First-principles data

| Compound | System | Method | Remark | Segregation energy from the eighth atomic layer to the second atomic layer (negative if favourable) [eV] | E_seg, L8 → L3 (negative if favorable) [eV] | 8th-to-top-layer segregation energy including loss of the site's H as ½ H2(g), negative if favoured [eV] |
|---|---|---|---|---|---|---|
| H-covered Si(111) | neutral S atom on Si's site, 1.15 nm² cell | HSE06-D3(BJ)//r2SCAN+rVV10 | r2SCAN+rVV10 missed its lab check | 0.02 | -0.02 | -1.31 |